DFT results

DD-PBE0 on HSE06 geometries predicts that a H interstitial neighboring substitutional Sn in Si-I (charge 0, spin 1/2, about C3v symmetry, nucleus: Si with 4 Si at 2.35 to 2.36 Å, 6.02 Å from the atom with the most spin, mean of 3 alike) (remark: this charge is never the stable one; sensitive to the k-mesh) has a spin density integrated over the atom's Voronoi cell of 0.013 electrons.

r²SCAN+rVV10 predicts that the reaction Si(OH)(OtBu)3 → Si(OH)(OtBu)2* + OtBu* (Si(OH)(OtBu)3 = tris(tert-butoxy)(hydroxy)silane) on clean (110) surface of tungsten (in-plane cell area 1.13 nm²) (remark: crowded by its periodic images) has a Si–O separation at the saddle point for the bond that breaks of 1.96 angstrom, a lower bound on the imaginary frequency of the transition state of 91 1/cm and a zero-point correction to the TS energy referenced to the separated reactants of -0.13 eV.

HISS + one-dimensional multiphonon theory with HSE06 coupling gives a Fe dopant on an Al site in corundum (Al2O3) (M_tot = 4 μ_B at q = -1, M_tot = 3 μ_B at q = -2) (remark: other routes probably dominate; depends on where the coupling is taken; such values missed their lab check badly, and real capture can be far faster) an electron-capture cross section of the -1 charge state at 300 K, direct multiphonon process of 3.7e-19 cm².

HSE06 on r²SCAN+rVV10 geometries predicts that Hf0.5Zr0.5O2, tetragonal, S.G. P42/nmc, 6.25% of cation sites occupied by Si (coherent with the (001) plane of the polar phase at 0% biaxial strain, in its own most stable orientation, one SQS supercell (Hf15Zr15Si2O64)) (remark: the same calculation in r2SCAN+rVV10 missed its lab check; the monoclinic phase is strongly distorted; the tetragonal cell is distorted, and is tetragonal only on average) has an E − E(monoclinic film) of 15.2 meV per formula unit.

RPBE//rev-vdW-DF2 gives hydrogen abstraction from NH3* by hfac* yielding NH2* and Hhfac* on the (0001) face of ruthenium (Hhfac: hexafluoroacetylacetone (enol), hfac: hexafluoroacetylacetonate) (remark: a lower minimum lies just before the saddle) an activation barrier from reactants adsorbed at infinite separation of 0.96 eV.

r²SCAN + Landauer transport gives C solute at the bcc Mo Σ13 (431)[-111] STGB (solute in interstitial positions, 3.95 per nm² of boundary area) (remark: this method missed its lab check on pure metals' clean boundaries; the solute changed the boundary's structure; may not be converged) an increase in resistance-area product over the clean boundary of 0.042 fΩ m², an areal resistance of 0.853 fΩ m², an average reflection probability R of 50.2 % and a G/A (Landauer) of 0.5884 ×10¹⁵ S/m².

ωB97M-V//ωB97X-D3(BJ) predicts that the gas-phase reaction Mo(N(CH3)2)4 + SiH3OH → Mo(N(CH3)2)3(OSiH3) + HN(CH3)2 (second reactant: a molecular model of a lone silanol, in its smallest model; surface modeled: silica) (remark: not checked against measurements) has an activation enthalpy at 298 K relative to the separated reactants on the singlet surface of -16.8 kJ mol⁻¹.

r²SCAN-D4//ωB97X-D3(BJ) gives the gas-phase dissociative ionization e⁻ + GaF3(SMe2) → GaF3⁺ + Me2S + 2 e⁻ (remark: not checked against measurements) a thermodynamic threshold (T = 0 K) of 14.90 eV.

DFT-HSE06 predicts that a C interstitial neighboring a P dopant on a Si site in 4H-CSi (P63mc) (4H polytype, charge 0, spin 1/2, on the hexagonal site of Si, about Cs symmetry, nucleus: C with 1 C at 1.40 Å, 1 P at 1.67 Å and 2 Si at 1.99 to 2.21 Å, part of the defect and with the most spin) has an A_iso(¹³C) of 37.5 MHz, a b(¹³C) (where A∥ = a + 2b) of 44.8 MHz, a spin density integrated over the atom's Voronoi cell of 0.480 electrons, a Ns↑ − Ns↓ in the atom's PAW sphere of 0.013 electrons and an integrated p spin density inside the atomic PAW sphere of 0.244 electrons.

B2GP-PLYP-D3(BJ)//ωB97X-D3(BJ) predicts that the gas-phase dissociative ionization e⁻ + SiMe2I → SiMe2⁺ + I + 2 e⁻ (remark: not checked against measurements) has a thermodynamic threshold (T = 0 K) of 10.06 eV.

transition-state theory on ωB97M-V//r²SCAN+rVV10 gives the reaction Ru(tmm)(CO)3 → Ru(tmm)(CO)2* + CO (Ru(tmm)(CO)3 = tricarbonyl(trimethylenemethane)ruthenium) at a full inhibitor layer of benzotriazole (bound by benzotriazole + OH* → C6H4N3* + H2O; 2.1 per nm²), less one molecule per cell, on OH-terminated amorphous SiO2 (4.1 OH nm⁻²) (1.45 nm² supercell, gas pressure 10 Pa) (remark: not checked against measurements; a lower path may exist; from a constrained structure, not a true saddle; one patch of a glass that a learned potential made; the reference layer relaxed to a lower form; the slab has a lower form; with estimated vibrations) a log10(k/s⁻¹) from the adsorbed state at 250 °C of -7.3.

r²SCAN+rVV10 gives polar orthorhombic HfO2 (space group Pca2_1) with 6.25% of the cations replaced by La and 6.25% by Ta ((001) film, equibiaxial strain +2%, one SQS realization, cell contents Hf28La2Ta2O64) an average Born effective charge of La of 4.30 e, an average Born effective charge of Hf of 5.22 e, an average Born effective charge of Ta of 6.16 e and an average Born effective charge of O of -2.61 e.

HISS predicts that a Mn dopant on a Hf site in baddeleyite-type HfO2 (M_tot = 4 μ_B at q = +1, M_tot = 3 μ_B at q = 0) (remark: the spin is unsure; the host also self-traps holes; such values missed their lab check) has a vertical valence-band-to-defect transition energy, initial charge +1 of 2.37 eV.

r²SCAN-D4/SMD//B3LYP-D4 with no outer waters and a literature proton hydration energy gives the aqueous half-reaction [MoO2F2(OH)]⁻ + H2O + e⁻ ⇌ [MoOF2(OH)3]²⁻ (remark: the same calculation in ωB97M-V/SMD missed its lab check; the method's mean absolute error on like measurements is 0.26 V) an E° vs SHE of -1.06 V.

r²SCAN+rVV10 predicts that CH4 adsorbed on bare Cu(100) (coverage 0.99 per nm², intact) has a closest-contact distance between adsorbate H and surface Cu atoms not bonded to each other of 2.70 angstrom and a largest change in C–H bond distance upon adsorption of 0.004 angstrom.

r²SCAN+rVV10 gives isolated Ca atom on a suspended pristine 1T-TiS2 monolayer (at its adsorption site) a Bader charge on the Ca atom of 1.52 e and a shortest calcium–sulfur distance of 2.58 angstrom.

DD-PBE0 on HSE06 geometries predicts that an In-site vacancy neighboring a Hf dopant on an In site in GaInO4Zn (P2/m) (Ga and Zn ordered in rows, charge -1, spin 1/2, on the In site with 6 O at a mean 2.19 Å and the In site with 6 O at a mean 2.19 Å, about C1 symmetry, nucleus: In with 6 O at 2.13 to 2.21 Å, 5.06 Å from the atom with the most spin) (remark: the isotropic part lacks core polarization) has a Fermi contact hyperfine parameter a of ¹¹⁵In of -5.89 MHz and an anisotropic ¹¹⁵In hyperfine interaction constant b (A∥ = a + 2b) of 0.27 MHz.

DFT-HSE06 predicts that an N atom (bonded to 3 Si at 1.72 to 1.75 Å; 3.2 Å from the defect's centre; 3.3 Å into the amorphous Si3N4 from the interface at the Ga face (0001) of GaN) at an N vacancy (charge +1; 3.7 Å into the amorphous Si3N4 from the interface at the Ga face (0001) of GaN) in a stack of polar-oriented GaN with Si3N4 overlayers (remark: one small model of the interface; includes a wider rearrangement of the stack) has a ground-state intrinsic atomic orbital charge q_IAO of N of -1.10 e.

rev-vdW-DF2 predicts that Mo in place of one Si atom 2.7 Å below the Si-terminated hexagonal MoSi2(10-11) surface has a z(Mo) − z(top atoms of clean surface) of -2.64 angstrom, a shift of Mo from its lattice site of 0.13 angstrom, a r(Mo–Mo) to the nearest neighbouring Mo atom of 2.56 angstrom, a r(Mo–nearest Si) of 2.67 angstrom, a Mo Bader charge of 0.27 e and a maximum atomic displacement d_max in the host of 0.20 angstrom.

DFT-HSE06 predicts that Sc on Ge's site in GeSi3 (P-4m2) (an ordered alloy) (remark: less sure for a partly filled d or f shell; a charge may not be stable; this method missed its lab check) has an E(+/0) - E_VBM of 0.12 eV, a donor ionization energy (+/0) of 0.80 eV, an acceptor ionization energy (0/-) of 0.26 eV and an E_CBM - E(0/-) of 0.67 eV.

RPBE//r²SCAN+rVV10 predicts that the etch step CF4(g) → CF2 (on 1 O) + 2 F (each on 1 Ti) (CF4 breaking its C-F bond) on adsorbate-free, TiO2-terminated (001) slab of tetragonal SrTiO3 (1.21 nm² slab cell) (remark: not checked against measurements) has an E_ads before reaction (negative = bound) of 0.19 eV and a reaction energy from the separated reactants to the product of -1.26 eV.

scalar-relativistic ωB97M-V gives the Fe–Xe pair (neutral atoms, isolated) (lowest-lying state found, measured from the free-atom dissociation limit) (remark: not checked against measurements) an interaction energy at a separation of 0.7 Å of 666.2 eV, an interaction energy at a separation of 0.8 Å of 414.9 eV, an interaction energy at a separation of 0.9 Å of 261.7 eV, an interaction energy at a separation of 1 Å of 164.0 eV, an interaction energy at a separation of 1.1 Å of 105.7 eV and an interaction energy at a separation of 1.2 Å of 71.24 eV.

DFT-PBEsol gives the band of the bend of SiH bonded to three Ge (2 modes per cell) at the reacting site after the step Si-H* + Hf(NMe2)4 → Si-Hf(NMe2)3* + HNMe2 on Si0.5Ge0.5(100)-(2×1), with one H on each dimer atom (1.2 nm² cell) (remark: not checked against measurements; one random arrangement of the alloy; the product may have lower forms; rough, from few k-points) an in-plane IR intensity per cell (x + y) of 940 km/mol.

ωB97M-V//ωB97X-D3(BJ) predicts that the reaction Ti(NH2)3⁺(g) → Ti(NH2)2(g) + NH2⁺(g) (remark: not checked against measurements) has a ΔE of dissociation at 0 K of 8.69 eV.